Simulation summary

r2SCAN meta-GGA predicts that La<sub>5</sub>YAu<sub>4</sub>Cd<sub>2</sub> intermetallic [I4mm, No. 107] has a ρ<sub>calc</sub> of 9.099 g/cm^3, a nearest-neighbor distance averaged over all atoms of 3.212 Å, an a of 5.363 Å, a c of 22.80 Å and a ⟨d<sub>NN</sub>⟩ (Cd site, 14-fold coordination) of 3.539 Å.
r2SCAN meta-GGA predicts that Ti<sub>4</sub>GeC<sub>2</sub>P [P-6m2, No. 187] has a ρ<sub>calc</sub> of 5.106 g/cm^3, a nearest-neighbor distance averaged over all atoms of 2.262 Å, an a of 3.140 Å, a c of 12.15 Å and a ⟨d<sub>NN</sub>⟩ (Ti site, 3-fold coordination) of 2.149 Å.